DFT results

According to r2SCAN+rVV10, K2Ag3Br8 (space group C2/m) has an occupation n_3p per K atom of 6.0, an occupied K 3p band centre relative to E$_F$ of -12.76 eV, an occupation n_4d per Ag atom of 9.6, an occupied Ag 4d band centre relative to E$_F$ of -3.57 eV, an occupation n_4p per Br atom of 5.5 and an occupied Br 4p band centre relative to E$_F$ of -2.25 eV.